Simulation summary

According to PBEsol, In3Al2P5 in C2/m has a shortest interatomic contact of 2.523 Å.
According to PBEsol, the (110) face of NiAu₂ in I4/mmm (8.0-Å-thick slab) has a specific surface energy of 1.57 J/m^2.
According to HSEsol, the (001) surface of Au3O4 in P21/c (8.1 Å film) has a density of electronic states g(E) within roughly 0.2 eV on either side of the Fermi level of 0.405 states/eV per atom.
At the r2SCAN level, the (112̄0) face of YPd₂Si in P6₃/mmc (10.6-Å-thick slab) shows a density of electronic states g(E) within roughly 0.2 eV on either side of the Fermi level of 0.547 states/eV per atom.
According to r2SCAN, MnFe₄CoNi₂ in P2/m has a density of electronic states g(E) within roughly 0.4 eV on either side of the Fermi level of 0.860 states/eV per atom, a spin polarisation near the Fermi level of -52.53 % and a largest atomic spin magnetic moment of 2.981 μ_B.
According to HSE06, the (100) face of NiAgCu₅ in I4mm (5.3-Å-thick slab) has a calculated band-gap energy of 0.00 eV.
At the mBEEF level, the (110) surface of HfIrSn in F-43m (8.9 Å film) shows an E_vac − EF of 4.20 eV.
According to PBEsol, the (100) face of KNaLaNbO₅ in P4/nmm (11.5-Å-thick slab) has an ionization energy of 4.24 eV.